Simulation summary

Calculations on CoAg2Zn5 in I4/mmm with r²SCAN yield a volume of 14.2 Å³ per atom.
With r²SCAN, we obtain for cubic OsRuTiGe in F-43m a volume of 13.9 Å³ per atom.